[r2SCAN] La4COS2 in P2/m: volume-specific absorption cross-section σ_abs/V of a small sphere in H₂O (400–700 nm) = 17 μm²/μm³, volume-specific absorption cross-section σ_abs/V of a small sphere in H₂O (700–1350 nm) = 21 μm²/μm³
[r2SCAN] BaAg6Au6 in Immm: volume-specific absorption cross-section σ_abs/V of a small sphere in H₂O (400–700 nm) = 34 μm²/μm³, volume-specific absorption cross-section σ_abs/V of a small sphere in H₂O (700–1350 nm) = 3.5 μm²/μm³